Simulation summary

PBE predicts that an atomically thin sheet of ordered PbS0.5Se0.5 (remark: doubtful) has an ionization potential of 4.54 eV. PBE gives Cu5 Fe1 Se6 in P3m1 a net moment of 0.13 μB per atom.